Calculated properties

* As1 Hf4 O2 Te1 in P6̄m2, hexagonal: r²SCAN ΔHf -1.40 eV atom⁻¹
* Bi1 I6 K1 Sr1 in P312, trigonal: r²SCAN ΔHf -1.42 eV atom⁻¹
* Cd4 S1 Se1 Te2 in Pmm2, orthorhombic: HSE ΔHf -0.48 eV atom⁻¹
* Al6 Cu2 Fe1 Ru3 in I4mm, tetragonal: GGA-PBEsol ΔHf -0.50 eV atom⁻¹
* Au1 In1 Se2 in R3m, rhombohedral: WC (remark: doubtful: it includes the strain energy of another functional's geometry) ΔHf -0.13 eV atom⁻¹
* As2 Ga1 In4 P3 in R3m, rhombohedral: GGA-PBEsol ΔHf -0.20 eV atom⁻¹
* Cd1 Lu1 N1 O1 in Pmma, orthorhombic: SevenNet-l3i5 (machine-learned potential) ΔHf -1.48 eV atom⁻¹
* As1 Ga1 In3 N3 in P3m1, trigonal: PET-OMAD-S (machine-learned potential) ΔHf 0.02 eV atom⁻¹